a 4-atom Al cluster on a free monolayer of MoS2, with one top S in 16 missing (lowest form found, unreacted with the surface) was studied in GGA-PBEsol (remark: the same calculation in r2SCAN+rVV10 missed its lab check; each separated part has a vacancy of its own), where its binding energy per atom relative to isolated adatoms (positive = bound) equals 0.17 eV, its detachment energy of one atom to an isolated adatom equals 0.15 eV and its fragmentation energy into adsorbed clusters of 2 and 2 atoms equals -0.53 eV. Within GGA-PBEsol, AlN (wurtzite), Mg content 16.7% and Ti content 16.7% of cation sites ((0001) layer biaxially strained by +3%, one Al32Mg8Ti8N48 quasirandom cell, no configurational averaging) (remark: the same calculation in r2SCAN+rVV10 missed its lab check) is found to have an electronic dielectric constant in the basal plane of 5.52 and an ion-clamped dielectric constant parallel to c of 6.00. [Ni(C9H6NO)(H2O)4]⁺ in aqueous solution (octahedral, triplet, ligand bound by 1 phenolic O and 1 ring N; ligand, in any protonation state: 8-hydroxyquinolinate) was studied in B3LYP-D4/C-PCM with no outer waters, where its O–H bond length for the most positively charged H equals 0.971 angstrom, its zero-point energy (ZPE) equals 599.9 kJ/mol and its CN(Ni) equals 6. perovskite SrTiO3 ((110) film clamped to the lattice of SrVO3, space group Imm2) was studied in GGA-PBEsol (remark: not checked against measurements), where its strain energy with respect to the stress-free structure equals 50.3 meV per formula unit, its mean of the two in-plane principal stresses (tension taken as positive) equals -7.2 GPa and its epitaxial strain (biaxial, positive if tensile) equals -2.11 %. Within ωB97M-V//ωB97X-D3(BJ), the gas-phase dissociation SiMe2(NC4H8)⁻ → SiMe(NC4H8) + CH3⁻ (ligand: pyrrolidino) (remark: not checked against measurements) is found to have a dissociation energy at 0 K of 2.81 eV. An O atom (bonded to 1 In, 1 Ga and 1 Zn; 3.55 Å from the defect) at interstitial H (charge -1; as H on metal; nearest metals In at 1.7 Å, In at 2.4 Å, In at 3.1 Å, Zn at 3.3 Å and Zn at 3.6 Å) in amorphous In-Ga-Zn-O (In:Ga:Zn = 4:2:3) was studied in r2SCAN meta-GGA (remark: not checked against measurements; a learned potential made the glass; usually not the lowest form at this charge; without the cell's charged background, about 0.2 eV higher per unit of positive charge; with the core hole its sign may differ), where its ΔEB(O 1s, initial state) with respect to the pristine-film O average equals -0.10 eV and its O 1s binding energy shift in the initial-state approximation, relative to the same atom without the defect equals -0.15 eV. Within transition-state theory on rev-vdW-DF2//r²SCAN+rVV10 (no better than guessing on published processes), the initial uptake of MoO2Cl2 after the inhibitor butanethiol (100 Pa; a full layer wherever it stays) on Si(110), with one H on each top Si atom versus amorphous HfO2 with 6.7 OH per nm² (p_precursor = 10 Pa) (remark: this method missed its lab check on sticking probabilities; first steps on ideal surfaces, not a film's selectivity; one patch of a glass that a learned potential made; the limits are for a further step that takes 1 s or no time; this approach missed its lab check on selectivity; uptake on H-terminated Si(110) is rough) is found to have a lower limit of log10 of the uptake rate on H-terminated Si(110) over that on HfO2 (250 °C) of -10.3 and a upper limit of log10 of the uptake rate on H-terminated Si(110) over that on HfO2 (250 °C) of -5.1. Within harmonic transition-state theory on optB88-vdW//rev-vdW-DF2, SiOC(CH3)(CHC(CH3)(O))(a) fragmentation to acac(a) + Si(a) on (111)-oriented copper (acac: acetylacetonate) (remark: the same calculation in rev-vdW-DF2 missed its lab check on barriers) is found to have a log10 of the rate constant of the forward reaction in s⁻¹ at 200 °C of 4.9, a log10 of the rate constant of the forward reaction in s⁻¹ at 300 °C of 6.3, a log10 of the rate constant of the forward reaction in s⁻¹ at 400 °C of 7.2 and a log10 of the reverse reaction rate per site in s⁻¹ at unit coverages and 300 °C of 11.1. Within PBE0-D3(BJ)//ωB97X-D3(BJ), the gas-phase dissociative ionization e⁻ + Mo(tBu)Cl5 → MoCl5 + tBu⁺ + 2 e⁻ (remark: not checked against measurements; the neutral has a lower form) is found to have a reaction threshold energy from thermochemistry at 0 K of 6.83 eV. An H atom (of a hydroxyl; nearest O at 0.987 and 1.90 Å; its O has Zn at 2.05 Å (which has 4 O), Zn at 2.05 Å (4 O), Zn at 2.15 Å (4 O)) at interstitial H (charge +1; as a hydroxyl; nearest metals Zn at 2.5 Å, Zn at 2.5 Å, Zn at 2.6 Å, Zn at 2.7 Å and Ga at 3.2 Å) in amorphous In-Ga-Zn-O (In:Ga:Zn = 1:1:4) was studied in LAK on r²SCAN geometries (remark: such values missed their lab check, which had only other elements; a learned potential made the glass), where its ²H C_Q equals 0.231 MHz and its quadrupolar asymmetry parameter ηQ equals 0.02. RhCl(CO)2* + H* → Rh(CO)2* + HCl* on Si-terminated RhSi(011) (MnP-type, b < a < c) was studied in optB88-vdW//rev-vdW-DF2 (remark: the same calculation in rev-vdW-DF2 missed its lab check), where its activation energy relative to the separately adsorbed reactants equals 1.41 eV. A neutral As atom on Si's site in hydrogen-terminated 4H-SiC(000-1) surface (in-plane supercell area of 0.98 nm²) was studied in rev-vdW-DF2//r²SCAN+rVV10 (remark: r2SCAN+rVV10 missed its lab check; a state is metallic, and so sensitive to the k-mesh; a structure isn't fully relaxed), where its segregation energy from the sixth atomic layer to the second atomic layer (negative if favourable) equals 0.18 eV.